Simulation summary

1. corderoite (Hg3S2Cl2): r2SCAN bulk modulus B_0 27 GPa
2. PbFCl-type NdSF: PBE bulk modulus B_0 98 GPa
3. PdGa2Te4 in I4/m, no spin: r2SCAN bulk modulus B_0 24 GPa
4. IrZn3 in P6_3/mmc: r2SCAN bulk modulus B_0 161 GPa
5. CsTiTaO5 in C2/m: r2SCAN bulk modulus B_0 78 GPa
6. GdNiAl2 in Cmcm: r2SCAN bulk modulus B_0 92 GPa
7. In2TeS2 in Cmc2_1: r2SCAN+rVV10 bulk modulus B_0 25 GPa
8. SrIr2Ga2 in I4/mmm: r2SCAN bulk modulus B_0 126 GPa
9. Re2FeCoB2 in Pmc2_1: r2SCAN bulk modulus B_0 301 GPa
10. orthorhombic Mn2B: PBE bulk modulus B_0 258 GPa
11. Cs2FeCl4 in Pnma: r2SCAN+rVV10 bulk modulus B_0 16 GPa
12. U2Hf in P6_3/mmc, spin polarisation off: r2SCAN bulk modulus B_0 116 GPa
13. BaSe3 in P-421m: r2SCAN bulk modulus B_0 33 GPa
14. tetragonal ZrOS in P4/nmm: PBE bulk modulus B_0 168 GPa
15. Ni2Pt3O8 in R-3m: r2SCAN bulk modulus B_0 104 GPa
16. TaReB3 in Cmcm: PBE bulk modulus B_0 318 GPa